Within r²SCAN, GaAs (F-43m) (in shear on (111) along [-1-12], other stresses relaxed) (remark: not checked against measurements) is found to have an engineering shear strain at peak shear stress of 28 %.
Within r²SCAN, Al2 O3 (R-3c, No. 167) (corundum-type, under pure shear stress along [-1100] on (0001)) (remark: not checked against measurements; in r2SCAN an instability sets in before the peak) is found to have an engineering shear strain at peak shear stress of 21 %.
Au (Fm-3m, No. 225) ((111)[11-2] shear loading, all other σ_ij = 0) was studied in GGA-PBEsol (remark: not checked against measurements; so low a stress is rough, and there may be a later peak), where its engineering shear strain at peak shear stress equals 10.5 %.
C1 Si1 (F-43m, No. 216) ((111)[11-2] shear loading, all other σ_ij = 0) was studied in r²SCAN (remark: not checked against measurements; another distortion may set in much earlier), where its engineering shear strain at peak shear stress equals 45.5 %.
Mo (Im-3m, No. 229) ((123)[11-1] shear loading, all other σ_ij = 0) was studied in GGA-PBEsol (remark: not checked against measurements), where its engineering shear strain at peak shear stress equals 24.5 %.
Rh (Fm-3m, No. 225) ((111)[-1-12] shear loading, all other σ_ij = 0) was studied in RPBE (remark: not checked against measurements), where its engineering shear strain at peak shear stress equals 21 %.
O1 Zn1 (P63mc, No. 186) (wurtzite-type, sheared along [-1-123] on (11-22) with the remaining stresses relaxed to zero) was studied in RPBE (remark: not checked against measurements), where its engineering shear strain at peak shear stress equals 24.5 %.
O2 Si1 (P3121, No. 152) (trigonal α-quartz lattice, (0001)[-12-10] shear loading, other strains unconstrained) was studied in RPBE (remark: not checked against measurements; the structure may change to another form before the highest stress; the functionals may not fail in the same way; the indices depend on the axes' setting, which may be turned 180° about c from the usual one; in r2SCAN an instability sets in before the peak), where its engineering shear strain at peak shear stress equals 26.7 %.
Within GGA-PBEsol, Al1 Ru1 (Pm-3m, No. 221) ((123)[-1-11] shear loading, all other σ_ij = 0) (remark: not checked against measurements; in r2SCAN an instability sets in before the peak) is found to have an engineering shear strain at peak shear stress of 22.5 %.
Within RPBE, Ga1 N1 (P63mc, No. 186) (wurtzite-type, sheared along [0001] on (11-20) with the remaining stresses relaxed to zero) (remark: not checked against measurements; in r2SCAN an instability sets in before the peak) is found to have an engineering shear strain at peak shear stress of 38.5 %.
Within optB88-vdW, C (P63/mmc, No. 194) (graphite-type structure, (0001)[1-100] shear, all other stress components relaxed) (remark: not checked against measurements; so low a stress is rough, and there may be a later peak) is found to have an engineering shear strain at peak shear stress of 6.6 %.
O3 Sr1 Ti1 (Pm-3m, No. 221) (cubic perovskite lattice, sheared along [001] on the (110) plane, other strains unconstrained) was studied in GGA-PBEsol (remark: not checked against measurements; in r2SCAN the structure is unstable, or nearly so, even before it's strained; another distortion may set in much earlier; earlier instabilities weren't tested), where its engineering shear strain at peak shear stress equals 45.5 %.
W (Im-3m, No. 229) ((110)[001] shear loading, all other σ_ij = 0) was studied in RPBE (remark: not checked against measurements), where its engineering shear strain at peak shear stress equals 31.5 %.
Ge (Fd-3m, No. 227) ((111)[11-2] shear loading, all other σ_ij = 0) was studied in GGA-PBEsol (remark: not checked against measurements), where its engineering shear strain at peak shear stress equals 24.5 %.
Within GGA-PBEsol, Al3 Sc1 (Pm-3m, No. 221) (L12 structure, in shear on (111) along [11-2], other stresses relaxed) (remark: not checked against measurements) is found to have an engineering shear strain at peak shear stress of 19.9 %.
Si2 W1 (I4/mmm, No. 139) (C11b structure, (001)[110] shear, all other stress components relaxed) was studied in r²SCAN (remark: not checked against measurements), where its engineering shear strain at peak shear stress equals 28 %.
Within RPBE, La2 O3 (P-3m1, No. 164) (A-type structure, in shear on (0001) along [-12-10], other stresses relaxed) (remark: not checked against measurements; another distortion may set in much earlier; the functionals may not fail in the same way; the indices depend on the axes' setting, which may be turned 180° about c from the usual one) is found to have an engineering shear strain at peak shear stress of 38.5 %.
PtAl2 (Fm-3m) (fluorite-type structure, in shear on (001) along [100], other stresses relaxed) was studied in r²SCAN (remark: not checked against measurements; in r2SCAN an instability sets in before the peak), where its engineering shear strain at peak shear stress equals 9.6 %.
As1 B1 (F-43m, No. 216) ((111)[11-2] shear loading, all other σ_ij = 0) was studied in GGA-PBEsol (remark: not checked against measurements; another distortion may set in much earlier), where its engineering shear strain at peak shear stress equals 49 %.
Within RPBE, Pt (Fm-3m, No. 225) ((111)[11-2] shear loading, all other σ_ij = 0) (remark: not checked against measurements; so low a stress is rough, and there may be a later peak; sensitive to the electronic smearing) is found to have an engineering shear strain at peak shear stress of 5.2 %.
Al1 N1 (P63mc, No. 186) (wurtzite-type, sheared along [1-100] on (0001) with the remaining stresses relaxed to zero) was studied in RPBE (remark: not checked against measurements), where its engineering shear strain at peak shear stress equals 28 %.
Within RPBE, Si2 Ti1 (Fddd, No. 70) (C54, lattice parameters b < a < c, pure shear stress on (001) in the [100] direction) (remark: not checked against measurements) is found to have an engineering shear strain at peak shear stress of 24.5 %.
Within r²SCAN, Si (Fd-3m) (in shear on (001) along [100], other stresses relaxed) (remark: not checked against measurements; in r2SCAN an instability sets in before the peak) is found to have an engineering shear strain at peak shear stress of 25.6 %.
Within r²SCAN, Ta (Im-3m, No. 229) ((110)[1-10] shear loading, all other σ_ij = 0) (remark: not checked against measurements; the functionals may not fail in the same way) is found to have an engineering shear strain at peak shear stress of 10.5 %.
Nb (Im-3m, No. 229) ((110)[1-11] shear loading, all other σ_ij = 0) was studied in GGA-PBEsol (remark: not checked against measurements), where its engineering shear strain at peak shear stress equals 21 %.
Within GGA-PBEsol, Co1 Si2 (Fm-3m, No. 225) (CaF2-type, under pure shear stress on (111) along [-1-12]) (remark: not checked against measurements; in r2SCAN an instability sets in before the peak) is found to have an engineering shear strain at peak shear stress of 35 %.
Within GGA-PBEsol, N4 Si3 (P63/m, No. 176) (β-Si3N4 type, pure shear stress on the (01-10) plane in the [0001] direction) (remark: not checked against measurements) is found to have an engineering shear strain at peak shear stress of 22.8 %.
Within RPBE, Ga2 O3 (C2/m, No. 12) (β-Ga₂O₃ prototype, setting b < c < a, β = 104°, shear in the (001)[010] slip system, other σ_ij = 0) (remark: not checked against measurements) is found to have an engineering shear strain at peak shear stress of 7.0 %.
Al1 Ni1 (Pm-3m, No. 221) ((123)[11-1] shear loading, all other σ_ij = 0) was studied in GGA-PBEsol (remark: not checked against measurements), where its engineering shear strain at peak shear stress equals 28 %.
Li1 O3 Ta1 (R3c, No. 161) (LiNbO3 structure, sheared on the (0001) plane in the [1-100] direction, all other stresses zero) was studied in GGA-PBEsol (remark: not checked against measurements), where its engineering shear strain at peak shear stress equals 14 %.
Within r²SCAN, Ir (Fm-3m, No. 225) ((110)[1-10] shear loading, all other σ_ij = 0) (remark: not checked against measurements; in r2SCAN an instability sets in before the peak) is found to have an engineering shear strain at peak shear stress of 28 %.
Al (Fm-3m, No. 225) ((110)[001] shear loading, all other σ_ij = 0) was studied in GGA-PBEsol (remark: not checked against measurements; in r2SCAN an instability sets in before the peak), where its engineering shear strain at peak shear stress equals 31.5 %.